hexagonal Ni2MnS3 in P6_3/mmc, transition: Néel by r2SCAN disordered spins => mean-field Néel temperature T_N from disordered spin configurations 888 K